compound & symmetry & system & theory & energy of formation [eV per atom] \\
\hline
Sn$_{2}$HfSe$_{6}$ & C2/m & two-dimensional structure, 1 layer & optB88-vdW & -0.5 \\